First-principles data

crystal, system, theory, remark, net spin on all the Au atoms [electrons], net spin on all the Si atoms [electrons]
Si, "Au interstitial, defect charge 0, electron spin 1/2, local symmetry close to T_d", r2SCAN on HSE06 geometries, this charge is never the stable one; probably depends on the cell's size, 0.12, 0.88